Calculated properties

crystal & symmetry & system & theory & remark & result & lab value \\
\hline
BaPO3 & Fm-3m & - & hybrid DFT (HSE06) & - & average volume per atom 12 Å³ per atom & - \\
AgAuS & P21/m & +1% biaxial strain in the (100) plane & SevenNet-l3i5+D3(BJ) (machine-learned potential) & - & lowest zone-centre optic mode frequency (negative when imaginary) 22.18 cm⁻¹ & - \\
HfMgSb & No. 129 & - & MS-B86bl & - & computed energy band gap 0.0 eV & - \\
ScGeO & P4/nmm & - & DFT (r2SCAN) & - & formation energy from the elements -2.0 eV atom⁻¹ & - \\
Al3AuSc2 & No. 25 & - & DFT (r2SCAN) & - & average volume per atom 18 Å³ per atom & - \\
Pt2SnMoSe8 & No. 10 & - & hybrid DFT (HSE06) & - & density of states N(E) averaged over approximately EF ± 0.4 eV 0.242 states/eV per atom & - \\
Mg2CdHgSSe3 & Amm2 & - & LDA+SOC & doubtful: it includes the strain energy of another functional's geometry & formation energy from the elements -0.8 eV atom⁻¹ & - \\
AgBaC2 & No. 123 & - & hybrid DFT (HSE06) & doubtful & mean Fermi speed 2.531 10⁵ m/s & - \\
Cu2ZnICl3 & Cm & - & hybrid DFT (HSE06) & - & computed energy band gap 3.0 eV & - \\
WZnF6 & No. 149 & - & MACE-MPA-0 (machine-learned potential) & without LO-TO splitting & ω_max(Γ) 597 cm⁻¹ & - \\
B2NP & No. 115 & (110) plane strained biaxially by -3% & DFT (r2SCAN) & - & lowest zone-centre optic mode frequency (negative when imaginary) 270.7 cm⁻¹ & - \\
GeTa3C3Sn & No. 38 & - & DFT-PBEsol & - & formation energy from the elements 0.4 eV atom⁻¹ & - \\
Cd2PbSeTe2 & No. 8 & under uniaxial strain of -1.5% in the [010] direction & DFT (LDA) & - & average volume per atom 34 Å³ per atom & - \\
Ca2Fe3CoSi2P2 & C2 & - & DFT (r2SCAN) & - & formation energy from the elements -0.6 eV atom⁻¹ & - \\
AuGaSn & F-43m & - & DFT (r2SCAN) & - & average volume per atom 22 Å³ per atom & - \\
AlTi3Co4 & No. 229 & - & vdW-DF-cx & - & density of states N(E) averaged over approximately EF ± 0.2 eV 0.917 states/eV per atom; spin polarization ratio near the Fermi energy 22.09 %; maximum local spin moment 0.505 μB & - \\
GaRh2BaAs & No. 107 & - & hybrid DFT (HSE06) & - & elastic tensor component C33 64.33 GPa; elastic tensor component C44 45.12 GPa; Poisson's ratio from the Hill-averaged bulk and shear moduli 0.230; longitudinal acoustic velocity (polycrystalline average) 4.069 km s⁻¹; transverse sound velocity vt of the polycrystalline aggregate 2.409 km s⁻¹; Debye temperature derived from elastic moduli 287.3 K & - \\
Ti3Cu2Zn & P4/mmm & - & DFT-PBEsol & without LO-TO splitting & ω_max(Γ) 250 cm⁻¹ & - \\
β-molybdenum monoboride & No. 63 & (100) plane strained biaxially by +3.6% & revTPSS & - & computed energy band gap 0.0 eV & unstrained MoB (β, Cmcm): band gap = 0 eV (metallic, no gap) \\
Fe6SiGe2 & No. 189 & - & optB88-vdW & - & density of states N(E) averaged over approximately EF ± 0.2 eV 0.646 states/eV per atom; spin polarization ratio near the Fermi energy -56.61 %; maximum local spin moment 2.292 μB & - \\
NbHf3C4 & No. 65 & - & DFT (r2SCAN) & - & density of states N(E) averaged over approximately EF ± 0.2 eV 0.193 states/eV per atom & - \\
Zr4YO9 & No. 1 & under an applied pressure of 10 GPa & PET-OMat-S (machine-learned potential) & - & average volume per atom 12 Å³ per atom & - \\
Hf2WAu & P4/mmm & - & DFT-PBEsol & - & Debye temperature derived from elastic moduli 237.4 K & - \\
Y2S & No. 186 & - & r²SCAN+SOC & - & density of states N(E) averaged over approximately EF ± 0.2 eV 0.818 states/eV per atom & - \\
InTi2ZrC & No. 123 & - & HISS+SOC & - & density of states N(E) averaged over approximately EF ± 0.2 eV 0.580 states/eV per atom & - \\
vanadium dioxide & No. 225 & with the lattice vectors of CrO2 & rSCAN & - & magnetic moment 0.3 Bohr magnetons per atom & - \\
Lu2YK3Te6 & No. 12 & - & DFT-PBEsol & - & orientationally averaged electronic relative permittivity εr,∞ 6.985; static refractive index n(0) averaged over directions 2.643 & - \\
OsTi3 & No. 71 & - & DFT (r2SCAN) & without LO-TO splitting & ω_max(Γ) 285 cm⁻¹ & - \\
AlNaGeO4 & No. 82 & - & DFT-PBEsol & - & elastic tensor component C33 60.75 GPa; elastic tensor component C44 34.07 GPa; Poisson's ratio from the Hill-averaged bulk and shear moduli 0.271; longitudinal acoustic velocity (polycrystalline average) 5.241 km s⁻¹; transverse sound velocity vt of the polycrystalline aggregate 2.938 km s⁻¹; Debye temperature derived from elastic moduli 403.3 K & - \\
Rh2Mg2P & No. 127 & - & HSEsol & - & density of states N(E) averaged over approximately EF ± 0.2 eV 0.331 states/eV per atom & - \\
Ir2MoMg & No. 123 & - & BLYP & - & density of states N(E) averaged over approximately EF ± 0.2 eV 0.665 states/eV per atom; mean Fermi speed 5.283 10⁵ m/s & - \\
CsRbMg2Bi2 & P4mm & - & DFT (r2SCAN) & - & average volume per atom 38 Å³ per atom & - \\